Simulation summary

Q: What does DFT (r2SCAN) give for VTi2SiC4 (P3m1) (on the lattice of WTi2SiC4)?
A: The density of electronic states g(E) within roughly 0.2 eV on either side of the Fermi level is 0.417 states/eV per atom.

Task: estimate the DFT (r2SCAN) result for CoNi2Al3 (P-3m1, #164).
Answer: density of electronic states g(E) within roughly 0.2 eV on either side of the Fermi level 0.644 states/eV per atom, Drude plasma energy ħω_p averaged over directions 5.666 eV, basal-plane Drude plasma energy ħω_p 5.654 eV, c-axis Drude plasma frequency 5.689 eV, direction-averaged ρλ 7.877 10⁻¹⁶ Ω m² and resistivity–mean free path product in the basal plane 7.862 10⁻¹⁶ Ω m²

Task: estimate the DFT (r2SCAN) result for RuSn (P6_3/mmc, #194).
Answer: density of electronic states g(E) within roughly 0.2 eV on either side of the Fermi level 0.695 states/eV per atom and avg. Fermi velocity v_F 5.202 10⁵ m/s

Task: estimate the MS-B86bl result for MoAl (P6_3/mmc, #194) (keeping the TaAl lattice).
Answer: density of electronic states g(E) within roughly 0.2 eV on either side of the Fermi level 0.700 states/eV per atom and avg. Fermi velocity v_F 5.557 10⁵ m/s

Q: What does hybrid DFT (HSE06) give for SrMgAg2Si2 (P-3m1)?
A: The density of electronic states g(E) within roughly 0.2 eV on either side of the Fermi level is 0.333 states/eV per atom, the polycrystalline shear modulus in the Voigt-Reuss-Hill approximation is 35.09 GPa, the Young's modulus E in the Hill approximation is 88.98 GPa, the elastic modulus C11 is 143.9 GPa, the elastic modulus C12 is 48.31 GPa and the elastic modulus C13 is 30.23 GPa.

Task: estimate the r²SCAN+SOC result for D022 TaNi3 (I4/mmm) (+1.2% biaxial strain in the (100) plane).
Answer: density of electronic states g(E) within roughly 0.2 eV on either side of the Fermi level 0.373 states/eV per atom, avg. Fermi velocity v_F 4.407 10⁵ m/s, energy difference ΔE with respect to the unstrained lattice 2.944 meV atom⁻¹ and average of the two in-plane principal stresses (tension taken as positive) 3.216 GPa

Q: What does hybrid DFT (HSE06) give for Ta2MoSi2 (P4/mbm, #127)?
A: The density of electronic states g(E) within roughly 0.2 eV on either side of the Fermi level is 0.412 states/eV per atom.

Task: estimate the DFT (r2SCAN) result for Ir4PdPt3 (I4/mmm, #139) (keeping the Co4PdPt3 lattice).
Answer: density of electronic states g(E) within roughly 0.2 eV on either side of the Fermi level 1.107 states/eV per atom

Q: What does hybrid DFT (HSE06) give for InAl2NAs2 (Cm, #8) (keeping the InAl2NSb2 lattice)?
A: The density of electronic states g(E) within roughly 0.2 eV on either side of the Fermi level is 0.238 states/eV per atom.

Task: estimate the HISS result for AlBNP (Pmm2, #25) (-2.4% [001] uniaxial strain).
Answer: density of electronic states g(E) within roughly 0.2 eV on either side of the Fermi level 0.130 states/eV per atom

Task: estimate the DFT (PBEsol) result for MoCu (Amm2) (on the lattice of MoAg).
Answer: density of electronic states g(E) within roughly 0.2 eV on either side of the Fermi level 0.736 states/eV per atom

Q: What does DFT (PBEsol) give for GaAl2PSb2 (P3m1, #156) (keeping the GaAl2PAs2 lattice)?
A: The density of electronic states g(E) within roughly 0.2 eV on either side of the Fermi level is 0.078 states/eV per atom.

Q: What does DFT (r2SCAN) give for La2Rh4NiPdB2 (I4/mmm, #139) (uniaxial strain ∥ [001]: +3%, transverse dimensions constant)?
A: The density of electronic states g(E) within roughly 0.2 eV on either side of the Fermi level is 0.211 states/eV per atom, the energy difference ΔE with respect to the unstrained lattice is 10.76 meV atom⁻¹ and the uniaxial stress (+ tensile, − compressive) is 7.200 GPa.

Task: estimate the hybrid DFT (HSE06) result for ZrAu2Zn (Fm-3m, #225).
Answer: density of electronic states g(E) within roughly 0.2 eV on either side of the Fermi level 0.323 states/eV per atom and avg. Fermi velocity v_F 8.113 10⁵ m/s

Task: estimate the DFT (r2SCAN) result for Mg2AuCu (P4/mmm, #123).
Answer: density of electronic states g(E) within roughly 0.2 eV on either side of the Fermi level 0.275 states/eV per atom, avg. Fermi velocity v_F 11.74 10⁵ m/s, Drude plasma energy ħω_p averaged over directions 8.379 eV, basal-plane Drude plasma energy ħω_p 8.415 eV, c-axis Drude plasma frequency 8.307 eV and direction-averaged ρλ 9.004 10⁻¹⁶ Ω m²

Q: What does optB88-vdW give for VZr2S3Se3 (P3m1, #156)?
A: The density of electronic states g(E) within roughly 0.2 eV on either side of the Fermi level is 0.281 states/eV per atom, the spin polarization P close to the Fermi level is 73.27 % and the maximum spin magnetic moment on a single atom is 1.255 μ_B.